{"formula": "decomposition of surface-bound N₂ to 2 surface-bound nitrogen atoms on Mo(110) already carrying 16.9 Si per nm²", "case": "1.12 nm² surface supercell", "xc": "r2SCAN+rVV10//rev-vdW-DF2", "remark": "the same calculation in rev-vdW-DF2 missed its lab check on clean surfaces' barriers; the barrier may be too high, as the path starts above the reactants' lowest state; a lower path, on which other bonds change too, may exist", "activation barrier from the adsorbed reactant [eV]": 1.43, "reverse activation barrier from the separately adsorbed products [eV]": 3.19, "energy of the transition state relative to the gas-phase reactant [eV]": 1.30}
{"formula": "reaction MoF* → Mo* + F* on Si-terminated tetragonal MoSi2(112) precovered with 12.1 F per nm²", "case": "1.24 nm² surface supercell", "xc": "RPBE//rev-vdW-DF2", "remark": "the surface itself rearranges; the barrier may be too high, as the path starts above the reactants' lowest state; the layer rearranges into a higher form than its reference, and a lower one may exist; may include a further rebuilding of the surface", "activation barrier from the adsorbed reactant [eV]": 3.26}
{"formula": "reaction Al(acac)(CH3)2* → Al(acac)(CH3)* + CH3* on Rh(111)", "case": "acac: acetylacetonate", "xc": "RPBE//rev-vdW-DF2", "remark": "a bond is so stretched that an adsorbate may be little more than its pieces; the reactant is unbound in this method, so this means little", "activation barrier from the adsorbed reactant [eV]": 0.03}
{"formula": "surface decomposition of SiF₃* to SiF₂* + F* on the Si termination of TiSi₂(111) in the C54 phase", "xc": "RPBE//rev-vdW-DF2", "activation barrier from the adsorbed reactant [eV]": 0.40}
{"formula": "reaction AlH2(Me-amd)* → AlH(Me-amd)* + H* on Ru(0001)", "case": "Me-amd: N,N'-dimethylacetamidinate", "xc": "r2SCAN+rVV10//rev-vdW-DF2", "remark": "the same calculation in rev-vdW-DF2 missed its lab check", "activation barrier from the adsorbed reactant [eV]": 0.05, "energy of the transition state relative to the gas-phase reactant [eV]": -4.04}
{"formula": "reaction CH₃CHCH(a) → CH₃CCH(a) + H(a) on IrSi(011), Si termination, b < a < c axis convention", "xc": "rev-vdW-DF2", "remark": "this method missed its lab check", "activation barrier from the adsorbed reactant [eV]": 0.94}
{"formula": "the reaction CCNH* → CCN* + H* on Ni/Si-terminated NiSi(111)", "xc": "r2SCAN+rVV10//rev-vdW-DF2", "remark": "the same calculation in rev-vdW-DF2 missed its lab check", "activation barrier from the adsorbed reactant [eV]": 1.47}
{"formula": "WOCl(a) → WCl(a) + O(a) on the Si-terminated (112) face of the tetragonal polymorph of WSi₂", "xc": "optB88-vdW//rev-vdW-DF2", "remark": "the same calculation in rev-vdW-DF2 missed its lab check; a much lower path may exist", "activation barrier from the adsorbed reactant [eV]": 1.24}
{"formula": "the reaction CCHCHCHC(C)O* → CCHCHCC(C)O* + H* on Ir(211)", "xc": "optB88-vdW//rev-vdW-DF2", "remark": "the same calculation in rev-vdW-DF2 missed its lab check", "activation barrier from the adsorbed reactant [eV]": 0.87}
{"formula": "elementary step Al(C₂H₅)* + * → Al* + C₂H₅* on IrAl(110) (Al/Ir termination)", "xc": "optB88-vdW//rev-vdW-DF2", "remark": "the same calculation in rev-vdW-DF2 missed its lab check; a much lower path may exist", "activation barrier from the adsorbed reactant [eV]": 1.55}
{"formula": "reaction Cu(CH3N(CH3)CH2C(CH3)O)(dmap)* → Cu(dmap)* + CH3N(CH3)CH2C(CH3)O* on Al-terminated θ-CuAl2(001)", "case": "dmap: 1-dimethylamino-2-propoxide", "xc": "RPBE//rev-vdW-DF2", "remark": "a bond is so stretched that an adsorbate may be little more than its pieces; an earlier saddle may be higher", "activation barrier from the adsorbed reactant [eV]": 0.62}
{"formula": "CoH(PF₃)_ads → Co(PF₃)_ads + H_ads on silicon-terminated CoSi₂(111)", "xc": "optB88-vdW//rev-vdW-DF2", "remark": "the same calculation in rev-vdW-DF2 missed its lab check", "activation barrier from the adsorbed reactant [eV]": 0.14}